Calculated properties

Q: What does r²SCAN give for tetragonal Al2Ga2La (No. 139)?
A: The magnetization M is 0.0 μB per atom.

Q: What does r²SCAN give for the (131) surface of SrIrAs2 (Cmcm)?
A: The WF is 3.8 eV.

Q: What does r²SCAN, from the optical spectrum give for WAs2 (C2/m)?
A: The conduction-electron plasma energy is 3.08 eV.

Q: What does r²SCAN's bands fitted to HSE06's (with spin-orbit coupling) give for tetragonal Be4CdTe5 (No. 82) (temperature: 900, bands: hse06, carriers: electrons, doping: 19)?
A: The band-gap energy of the bands employed, from HSE06 with spin-orbit coupling (SOC) is 2.54 eV.

Q: What does r²SCAN give for monoclinic Zr8ON2 (No. 12)?
A: The phonon-limited resistivity along the most conductive direction at 300 K is 56.89 μΩ cm, the resistivity anisotropy ρ_max/ρ_min is 1.51, the phonon contribution to the resistivity at 77 K (Ziman formula, r2SCAN meta-GGA) is 9.02 μΩ cm, the temperature coefficient of the phonon-limited resistivity at 300 K in r2SCAN is 0.386 % per K, the τ_Drude (300 K, r2SCAN) is 12.1 fs and the ħω_p (r²SCAN) is 2.42 eV.

Task: estimate the perturbation theory (r²SCAN) result for PbLu2Te4 (P2/m).
Answer: high-frequency dielectric constant used as input to AMSET 9.6

Task: estimate the r²SCAN+rVV10 with independent particles and HSE06's gap, at long wavelengths result for tetragonal CoCu2Sr2O2Se2 (No. 139) (gap: HSE06, wavelength: 193, thickness: 500).
Answer: zero-frequency IPA refractive index n(0) 2.52 and IPA birefringence Δn(0) in the static limit 0.023

Q: What does r²SCAN+U+rVV10 give for monoclinic VSCl (No. 12)?
A: The magnetization M is 0.7 μB per atom.

Task: estimate the r²SCAN result for orthorhombic SnTiSb (No. 70).
Answer: volumetric mass density 7.31 g cm⁻³, cohesive energy Ec 3.83 eV per atom and density of states at the Fermi level 0.52 per eV per atom

Task: estimate the r²SCAN with the gap of HSE06, with independent particles result for orthorhombic MgSiN2.
Answer: largest principal refractive index at 1310 nm 1.98

Q: What does Boltzmann equation in r²SCAN+rVV10 give for cubic MgSm2S4 (No. 227)?
A: The Wigner coherence term as a fraction of the total lattice thermal conductivity at 300 K (r2SCAN, Boltzmann transport) is 3.44 %, the κph anisotropy ratio (max/min, 300 K, r2SCAN-BTE) is 1.00, the κ_lat along the lowest-conductivity axis (T = 300 K, BTE, r²SCAN) is 5.79 W/(m·K), the mean relative phonon linewidth at 300 K (BTE, r2SCAN) is 1.35 % and the average κ_lat (r2SCAN+vdW, 300 K) is 5.79 W/(m·K).

Q: What does Boltzmann equation in r²SCAN give for pyrochlore Y2Ge2O7 (Fd-3m)?
A: The Wigner coherence term as a fraction of the total lattice thermal conductivity at 300 K (r2SCAN, Boltzmann transport) is 7.49 %, the κph anisotropy ratio (max/min, 300 K, r2SCAN-BTE) is 1.00, the κ_lat along the lowest-conductivity axis (T = 300 K, BTE, r²SCAN) is 7.80 W/(m·K), the mean relative phonon linewidth at 300 K (BTE, r2SCAN) is 2.30 % and the average κL at 300 K (BTE, r2SCAN) is 7.80 W/(m·K).

Task: estimate the r²SCAN result for D019 Ti3Ga (P63/mmc).
Answer: enthalpy of formation -0.3 eV per atom

Q: What does HSE give for Ba2YInSe5 (Cmc21)?
A: The enthalpy of formation is -1.9 eV per atom.

Q: What does r²SCAN give for the monoclinic Al22Mg7O40 (001) surface (No. 8) (remark: may be polar)?
A: The E_surf is 2.9 J/m².

Q: What does r²SCAN give for Sr2SnO4 (Pbam)?
A: The magnetization M is 0.0 μB per atom.

Task: estimate the r²SCAN result for orthorhombic PtLa2O4 (No. 64).
Answer: magnetization M 0.0 μB per atom

Task: estimate the r²SCAN's bands fitted to HSE06's (with spin-orbit coupling) result for monoclinic ZnAg2SiSe3S (No. 8).
Answer: band-gap energy of the bands employed, from HSE06 with spin-orbit coupling (SOC) 1.51 eV

Q: What does HSE06 with spin-orbit coupling where it matters, over all directions give for beta-VLi3O4 (carriers: both)?
A: The me* is 16.08 m₀.

Q: What does r²SCAN give for monoclinic K2GeTe4 (No. 14)?
A: The enthalpy of formation is -0.7 eV per atom.

Q: What does r²SCAN give for Ti2ZnIn (P4/mmm)?
A: The enthalpy of formation is -0.3 eV per atom.

Task: estimate the r²SCAN+U result for monoclinic Cu3NiO9P2 (No. 14).
Answer: enthalpy of formation -1.7 eV per atom

Task: estimate the r²SCAN result for Ag2CdGeTe2S2 (C2).
Answer: enthalpy of formation -0.3 eV per atom

Q: What does r²SCAN give for CaLaGe3 (Fmmm)?
A: The width of the photon-energy interval showing hyperbolic behaviour is 0.00 eV, the CIELAB chroma C*ab is 2, the lightness L* is 71.7, the CIELAB red–green component is -1, the colour coordinate b* is -2 and the lowest of the three principal plasma energies is 0.70 eV.

Task: estimate the anisotropic Eliashberg theory in r²SCAN result for orthorhombic Al2La3 (No. 44) (spin-orbit: if heavy).
Answer: anisotropic Eliashberg Tc (r2SCAN, with any spin-orbit correction) 1.2 K

Q: What does r²SCAN, with independent particles give for hexagonal InAuMg (No. 189)?
A: The extinction coefficient κ of the film at a wavelength of 193 nm is 1.54 and the index of refraction of the film at 193 nm is 0.72.

Q: What does perturbation theory (r²SCAN) give for cubic Bi3Al4As (No. 215)?
A: The high-frequency dielectric constant used as input to AMSET is 13.2.

Task: estimate the r²SCAN result for tetragonal GaCd2CuTe4 (No. 82) (temperature: 300, grain: 20).
Answer: LTC in the direction of easiest heat flow at 300 K from the phonon Boltzmann equation at the r2SCAN level 4.96 W/(m·K), isotopically pure average lattice thermal conductivity at 300 K (r2SCAN, BTE) 4.87 W/(m·K), four-phonon contribution to the total scattering rate of heat-carrying phonons at 300 K (BTE, r2SCAN) 19.0 %, phonon mean free path at 50% cumulative lattice thermal conductivity at 300 K (BTE, r2SCAN) 154.5 nm, lattice contribution to the thermal conductivity along a at 300 K (Boltzmann transport, r2SCAN functional) 4.96 W/(m·K) and lattice thermal conductivity along the b axis at 300 K (BTE, r2SCAN) 4.96 W/(m·K)

Q: What does r²SCAN with independent particles and r²SCAN+rVV10's gap give for orthorhombic Ca2Ge (No. 62) (gap: own, wavelength: 589, thickness: 500)?
A: The spread of the absorption onset energy E_onset between polarisations is 0.49 eV, the abs. coeff. (589 nm) is 56.76 per μm, the theoretical maximum solar cell efficiency for a film 500 nm thick is 12.5 % and the high-frequency dielectric constant ε∞ in the independent-particle approximation is 13.48.

Q: What does r²SCAN give for CaCu4P2 (P21/c) (spin-orbit: if heavy)?
A: The ω_log is 14.5 meV and the λ⟨ω²⟩ (r2SCAN, with any SOC correction) is 157 meV².

Q: What does harmonic phonons in HSE06 (as a correction to r²SCAN's) give for rhombohedral HfMgO3 (No. 148) (element: O)?
A: The lowest zone-center optical phonon frequency (HSE06, imaginary shown as negative) is 131 cm-1, the highest Γ-point phonon frequency without LO-TO splitting (HSE06) is 676 cm-1, the minimum phonon frequency over cell-doubling q-points from HSE06 (negative values denote imaginary frequencies) is 78 cm-1, the wavenumber of the largest imaginary mode at the HSE06 level (written as negative, 0 if absent) is 0 cm-1, the upper limit of the phonon spectrum calculated with HSE06 is 715 cm-1 and the average phonon frequency (HSE06) is 364 cm-1.

Q: What does r²SCANh give for monoclinic Bi2Ba2O2Te3 (No. 12)?
A: The highest zone-centre vibrational frequency including the LO shift is 544 cm-1.